DFT results

At the LDA level, Na/F co-doped BaTiO3 perovskite (1 Na replacing Ba and 1 F replacing O per 8 f.u.) (lowest-energy ordering found, stress-free Cm structure, pseudocubic setting with a ≤ b ≤ c, clamped single-domain response at 0 K) (remark: the same calculation in r2SCAN+rVV10 missed its lab check; functionals disagree over twofold along one direction; functionals give different space groups; the cell is polar, so this may be a frozen ferroelectric's response) shows a Tr(ε_static)/3 of 137, an a-axis static dielectric constant of 185, an εb(0) of 185 and a static permittivity parallel to the c axis of 41.1.

At the r²SCAN+rVV10//rev-vdW-DF2 level, the step from cyclo[CH2CHCHCHCHCHCHCH]* and O* (initial state) to cyclo[CCHCH2CHCHCHCHCH]* and OH* (final state) on the Rh(100) facet (remark: not checked against measurements) shows a surface reaction energy ΔE, each adsorbate in its own cell of 0.18 eV.

At the r²SCAN+rVV10 level, ZrO2 (polar orthorhombic Pca2₁) doped with Y on 12.5% of the cation sublattice and charge-balanced by vacancies on 3.12% of O sites (in-plane cell vectors of the polar phase's (001) plane scaled by 0% biaxial strain, own orientation of lowest energy, one special quasi-random Zr28Y4O62 cell) shows a Bader charge of Y (average) of 2.26 e, a Bader charge of Zr (average) of 2.68 e and a Bader charge of O (average) of -1.35 e.

At the harmonic transition-state theory on optB88-vdW//rev-vdW-DF2 level, the reaction SiH3N(CH3)2* → N(CH3)2* + SiH3* on Si-terminated NbSi2(10-12) precovered with 3.9 N(CH3)2 per nm² (slab cell with a surface area of 1.53 nm²) (remark: the same calculation in rev-vdW-DF2 missed its lab check on clean surfaces' barriers; an adsorbed state may be short-lived; the layer rearranges into a higher form than its reference, and a lower one may exist; the barrier may be far too high, as the top wasn't joined to the reactant; a lower path, on which other bonds change too, may exist; no saddle, as the path falls straight to the products; may be too fast, as any rise to the separated fragments isn't counted) shows a log10 of the forward rate constant in s⁻¹ at 200 °C of -5.7, a log10 of the forward rate constant in s⁻¹ at 300 °C of -3.1 and a log10 of the forward rate constant in s⁻¹ at 400 °C of -1.2.